{"compound": "F/Cu(111) with 4.6 F atoms nm⁻² adsorbed on the originally clean surface", "system": "surface area of 0.66 nm² per cell", "method": "r²SCAN+rVV10", "remark": "from a provisional projection", "mean ICOHP of the intact back bonds to Cu before the modification (surface Cu bonded to 1 F of the added atoms) [eV]": -0.86, "mean ICOHP of the intact back bonds to Cu after the modification (surface Cu bonded to 1 F of the added atoms) [eV]": -0.79}